Simulation summary

ωB97M-V//PBE0-D3(BJ) run on gas-phase reaction InH2Cl → InH + HCl (remark: not checked against measurements) finished: reaction enthalpy at 298 K = 130.2 kJ/mol, Gibbs energy of reaction at 298 K and 1 bar = 95 kJ/mol, Gibbs energy of reaction at 500 K and 1 bar = 71 kJ/mol, Gibbs energy of reaction at 700 K and 1 bar = 48 kJ/mol
rev-vdW-DF2 run on reaction acac* → CH3C(CH)O* + CH3CO* on Cu(111), acac: acetylacetonate (remark: not checked against measurements) finished: reaction energy (each species adsorbed separately) = 1.10 eV
r²SCAN run on PtSi [Pnma, No. 62], unsupported (010) film with a thickness of 0.72 nm, made, 4-layer slab finished: relaxed interlayer spacing (layers 1 and 2 from the top) = 1.673 Å, relaxed interlayer spacing (layers 2 and 3 from the top) = 1.831 Å, relaxed interlayer spacing (layers 3 and 4 from the top) = 1.673 Å
r²SCAN run on zinc-blende AlAs, La_Al, electrically neutral finished: distance from La to As (the 4 nearest As) = 2.84 Å, stretching force constant between La and As (the 4 nearest As) = 6.5 eV/Å²